Calculations on Ga₅Sb₃Te₃ (space group Pmm2, no. 25) with r2SCAN+rVV10 yield a bulk modulus of 41 GPa.
Calculations on Er4PSe3 (space group Cmmm) with r²SCAN yield a bulk modulus of 88 GPa.
Calculations on palladium dioxide (space group P-3m1, no. 164) with r²SCAN yield a bulk modulus of 62 GPa.
Calculations on HgCu₂O₄ (space group I4₁/a, no. 88) with r2SCAN+rVV10 yield a bulk modulus of 149 GPa.
With r²SCAN, we obtain for Pt₇Li (space group Fm-3m, no. 225) a bulk modulus of 242 GPa.
With r²SCAN, we obtain for RhZr₃S (space group Cmcm, no. 63) a bulk modulus of 138 GPa.
Calculations on Bi2Sn2S5 (space group P-3m1) with r2SCAN+rVV10 yield a bulk modulus of 41 GPa.
Calculations on HoB (space group R-3m, no. 166) with r2SCAN+D4 yield a bulk modulus of 87 GPa.
With r²SCAN, we obtain for Zn₄Nd₃Si₄ (space group Immm, no. 71) a bulk modulus of 92 GPa.
Calculations on SnPb₃Te₄ (space group P4/mmm, no. 123) with r²SCAN yield a bulk modulus of 42 GPa.
Calculations on Ga₇BN₈ (space group Cm, no. 8) with r2SCAN+rVV10 yield a bulk modulus of 213 GPa.
With r²SCAN, we obtain for Ti4CoBi2 (space group I4/mcm) a bulk modulus of 86 GPa.
Calculations on Sr2YCu3O7 (space group Pmmm) with r2SCAN+rVV10 yield a bulk modulus of 145 GPa.
Calculations on SrHgAs2O7 (space group P-1) with r²SCAN yield a bulk modulus of 71 GPa.
Calculations on copper germanium telluride (space group Imm2, no. 44) with LDA yield a bulk modulus of 64 GPa.
With GGA-PBEsol, we obtain for Ni₅CaSi₃ (space group Pnma, no. 62) a bulk modulus of 161 GPa.
Calculations on GaHgSbTe (space group Pmn2₁, no. 31) with r²SCAN yield a bulk modulus of 43 GPa.
Calculations on Ca6MnO8 (space group Fm-3m) with r²SCAN yield a bulk modulus of 117 GPa.
With r2SCAN+rVV10, we obtain for ordered In₀.₅Al₀.₅Bi (space group P-4m2, no. 115) a bulk modulus of 42 GPa.
With r2SCAN+rVV10, we obtain for GaLiGe (space group P6₃mc, no. 186) a bulk modulus of 63 GPa.
With r²SCAN, we obtain for Pa₃Si (space group Pm-3m, no. 221) a bulk modulus of 116 GPa.
Calculations on Mg2GeS4 (space group Pnma) with r²SCAN yield a bulk modulus of 58 GPa.
With r2SCAN+U, we obtain for CaNi2Fe(PO4)3 (space group Imma) a bulk modulus of 122 GPa.
With r²SCAN, we obtain for SnTi₃O₈ (space group P2, no. 3) a bulk modulus of 217 GPa.
With r2SCAN+rVV10, we obtain for CdI2-type germanium ditelluride a bulk modulus of 27 GPa.
With r²SCAN, we obtain for Ni₃₁Mo₁₆Sb (space group Fmm2, no. 42) a bulk modulus of 249 GPa.
With r²SCAN, we obtain for orthorhombic nickel arsenate a bulk modulus of 154 GPa.
With r²SCAN, we obtain for InMg₂CuSe₄ (space group Cm, no. 8) a bulk modulus of 53 GPa.
With r2SCAN+rVV10, we obtain for BaAg2SiS4 (space group I222) a bulk modulus of 52 GPa.
Calculations on BiPtBa (space group P-6m2, no. 187) with r2SCAN+rVV10 yield a bulk modulus of 57 GPa.
With r²SCAN, we obtain for LaSbS₃ (space group P2₁/c, no. 14) a bulk modulus of 16 GPa.
With r2SCAN+rVV10, we obtain for Mg₃Li₂Cl₈ (space group C2/m, no. 12) a bulk modulus of 31 GPa.